First-principles data

Task: estimate the r²SCAN result for Re at the coincidence interface of Mo(110) with Al-terminated α-Al2O3(0001) (one solute atom per 0.77 nm², matched at 11:4 surface cells, rotated by 7.1°, Al2O3 strained by 2.4% and -3.9%) (remark: not checked against measurements; an idealized interface, with no sites tried inside the Al2O3; the cell's two interfaces act on each other across the thin layer).
Answer: surface segregation energy E_seg^surf relative to substitution in bulk Mo, solute on the Mo fracture surface (negative if bound) -0.18 eV

Task: estimate the r2SCAN+rVV10 result for Sn(NEtMe)4 adsorbed on bare Cu(111) (intact molecule, surface coverage 0.67 nm^-2) (remark: partly dissociated, with a bond stretched by over 18%; at best metastable, as a reacted form is lower in r2SCAN+rVV10).
Answer: Bader net charge on the adsorbed molecule or its fragments -0.47 e and Φ(with adsorbate) − Φ(without adsorbate) -0.82 eV

Task: estimate the r2SCAN+rVV10//rev-vdW-DF2 result for the dissociation of adsorbed SiHCl into adsorbed SiH and Cl on W(110) (remark: the same calculation in rev-vdW-DF2 missed its lab check).
Answer: barrier height from the adsorbed reactant to the transition state 0.62 eV

Task: estimate the HSE06 result for H_i in a-In-Ga-Zn-O (In:Ga:Zn = 1:3:2) (5-site mean, nearest metal neighbours of the hydroxyl O: 1 In, 1 Ga) (remark: a learned potential made the glass; not checked against measurements).
Answer: minimum activation energy for a single proton jump to another O, charge state +1 0.79 eV

Q: What does detailed balance with unit sticking on RPBE//rev-vdW-DF2 give for Co/Si-terminated CoSi(100) with adsorbed HI (remark: the same calculation in rev-vdW-DF2 missed its lab check on binding energies)?
A: The log10 of the desorption rate constant in s⁻¹ at 200 °C is 12.6, the log10 of the desorption rate constant in s⁻¹ at 300 °C is 12.9 and the log10 of the desorption rate constant in s⁻¹ at 400 °C is 13.1.

Task: estimate the r²SCAN result for an O atom (bonded to 1 In and 2 Ga at 1.81 to 2.15 Å) in a-InGaZnO4 obtained at a quenching rate of 270 K ps⁻¹ (pristine, quenched model 6) (remark: such values missed their lab check; a learned potential made the glass).
Answer: C_Q(¹⁷O) -4.40 MHz and asymmetry parameter η of the electric field gradient tensor 0.82

Q: What does rev-vdW-DF2 give for an adlayer of Cp on Si-terminated tetragonal MoSi2(112) (1.65 nm² cell) (remark: the surface itself rearranges; a forced packing, past saturation)?
A: The Φ at 6.1 adsorbates per nm² is 4.05 eV and the average net Bader charge on each adsorbate at 6.1 nm^-2 is -0.64 e.

Task: estimate the r2SCAN + T-matrix and Boltzmann transport result for a Hg_Ga center in GaN (defect charge -1, concentration 1e20 cm⁻³, carrier-phonon scattering not included) (remark: this method missed its lab check on dopants that give free carriers).
Answer: mean inverse phonon lifetime at 1 THz from the defect mass difference alone 0.19 ns⁻¹, mean inverse phonon lifetime at 1.5 THz from the defect mass difference alone 1.2 ns⁻¹, mean inverse phonon lifetime at 2 THz from the defect mass difference alone 5.6 ns⁻¹, mean inverse phonon lifetime at 3 THz from the defect mass difference alone 120 ns⁻¹, mean inverse phonon lifetime at 4 THz from the defect mass difference alone 73 ns⁻¹ and mean inverse phonon lifetime at 6 THz from the defect mass difference alone 33 ns⁻¹